Computed values

| Compound | Space group | Theory | Remark | Highest Γ-point phonon frequency [cm-1] |
|---|---|---|---|---|
| LaYFe$_{2}$CGe$_{2}$ | Cm, #8 | DFT (r2SCAN) | without LO-TO splitting | 846 |